First-principles data

Q: What does DD-RSH-CAM give for the W interstitial in galena (PbS) (remark: this charge state isn't settled)?
A: The W–S nearest-neighbour bond length for charge +4 is 2.30 Å and the W–S nearest-neighbour bond length for charge +3 is 2.30 Å.